Crystal	Symmetry	System	Method	Theoretical band gap [eV]
Ga2In2Te5Se	Cm	-	HSE06+D3(BJ)	1.05
spinel CdAl2O4	-	+4.5% shear strain between [110] and [001]	GW (G₀W₀@HSE06)	5.11